Calculated properties

When V₆Cr₃MoAl₂ (I4mm, No. 107) is calculated with r2SCAN meta-GGA, the density of electronic states g(E) within roughly 0.4 eV on either side of the Fermi level is 0.810 states/eV per atom and the formation energy referenced to the P4/mmm phases of V₃Cr₂Al and V₃Mo₂Al is 14.48 meV per atom. When a (100)-oriented BiAlO₃ surface (Pnma, No. 62) (5.4 Å slab) is calculated with r2SCAN meta-GGA, the conduction band minimum below the vacuum level is 1.98 eV. When a neutral nitrogen vacancy (5-fold site) in Zr₅N₅O₂ (C2/m, No. 12) (36-atom supercell) is calculated with HSE06 hybrid DFT (remark: doubtful: the average over energy may be far from the value at the Fermi level itself, and can even change the other way), the density of electronic states g(E) within roughly 0.4 eV on either side of the Fermi level is 0.075 states/eV per atom. We ran HSE06 hybrid DFT on a (001) film of ZrIn2 (about 14 Å thick, with Zn for the outermost In) and found that its E_vac − EF is 3.78 eV. When a (100)-oriented SrNi₂Si₂N surface (I4/mmm, No. 139) (5.7 Å slab) is calculated with GGA-PBEsol, the theoretical bandgap is 0.00 eV. When Ti₂Ir₂SiGe (P-6m2, No. 187) is calculated with r2SCAN meta-GGA, the bulk modulus B0 is 216 GPa. When RbTl2TaSe4 (I-42m) is calculated with HLE16, the strong optical absorption onset E_onset at 10 μm⁻¹ is 2.678 eV, the reflectivity at 589 nm is 20.78 %, the RI at 589 nm is 2.675, the extinction coefficient at 589 nm is 0.000, the RI at 193 nm is 1.637 and the extinction coefficient at 193 nm is 1.999. When a (100)-oriented CuIn₂PSe₂ surface (I-4m2, No. 119) (6.2 Å slab) is calculated with DFT-LDA, the E_vac − EF is 4.85 eV.